Computed values

Crystal  Symmetry  Case  Method  Remark  Result
monoclinic Ag₄Co₂MnNiO₈  P2/m  temperature: 300  r²SCAN+U  without scattering by spins  largest principal value of the r2SCAN+U BTE lattice thermal conductivity tensor at 300 K 39.91 W m⁻¹ K⁻¹; κ_l,avg (300 K, isotopically pure, BTE, r²SCAN+U) 33.50 W m⁻¹ K⁻¹; r2SCAN+U phonon thermal conductivity in the a direction at 300 K from Boltzmann transport theory 30.77 W m⁻¹ K⁻¹; κ_lat,b (300 K, BTE, r²SCAN+U) 39.91 W m⁻¹ K⁻¹; lattice thermal conductivity along the c axis at 300 K (BTE, r2SCAN+U) 29.48 W m⁻¹ K⁻¹
cubic MgNSc₃(210)  Pm3̄m  -  r²SCAN  -  E_vac − E_F 3.01 eV
Ag5Br2Cl4  R-3m  (11-20) surface  r²SCAN+rVV10  -  E_vac − E_F 6.75 eV
cubic GeNi₂Zn  Fm3̄m  -  r²SCAN, from the Fermi surface  -  mean intraband plasma frequency 6.94 eV
orthorhombic B₄Fe₂Mn  Immm  -  r²SCAN  -  heat of formation -0.28 eV/atom
monoclinic BBeO₃  P2₁/c  -  r²SCAN, Reuss's bound at 300 K  -  r2SCAN-calculated K_Reuss at 300 K 58.4 GPa
cubic CdTe₂  Pa3̄  temperature: 600, carriers: holes, doping: 19  r²SCAN  -  AMSET peak σS² along the most favorable axis divided by σS² along the least favorable axis at equal p-type doping and 600 K 1.0; ZT_max (p-type, T = 600 K, κ_ph assumed) 0.85; deformation potential E_def of the valence band 2.7 eV; AMSET input high-frequency relative permittivity 12.6
Na2Cd3SnO6  P3112  temperature: 300  HSE  -  lattice thermal conductivity along the most conductive direction at 300 K from the Boltzmann transport equation with HSE06 2.12 W m⁻¹ K⁻¹; average isotopically pure lattice thermal conductivity at 300 K (BTE, HSE06) 1.87 W m⁻¹ K⁻¹; relative contribution of four-phonon processes to the scattering of heat-carrying modes at 300 K, from the Boltzmann transport equation with HSE06 11.5 %; cutoff MFP giving half of the total lattice thermal conductivity at 300 K by the BTE with the HSE06 hybrid functional 9.3 nm; phonon thermal conductivity along a at 300 K from the BTE with HSE06 force constants 2.12 W m⁻¹ K⁻¹; lattice thermal conductivity κ_b at 300 K from HSE06 BTE calculations 2.12 W m⁻¹ K⁻¹
PtVO4  C2/m  temperature: 300  Boltzmann equation in PET-OMat, on a structure that the potential relaxed and DFT didn't  without scattering by spins  κ_L along b at 300 K (BTE, MLIP) 66.05 W m⁻¹ K⁻¹; κ_L,c(300 K) from MLIP + phonon BTE 14.02 W m⁻¹ K⁻¹
orthorhombic As₄Th₃(102)  Pnma  -  r²SCAN  -  γ_surf 0.97 J m-2
tetragonal Au₃Hf₂  I4/mmm  -  G₀W₀@r²SCAN  -  G0W0 electron lifetime at 2 eV 4.1 fs; single-shot GW inelastic MFP of excited electrons at 2 eV 1.7 nm; single-shot GW inelastic MFP of excited electrons at 5 eV 0.6 nm; hot-hole lifetime at 2 eV (G0W0) 4.1 fs; hole IMFP at 2 eV (G0W0) 2.3 nm
rhombohedral Al₂BiIn₃Sb₄  R3m  -  HSE06+D3  -  heat of formation -0.09 eV/atom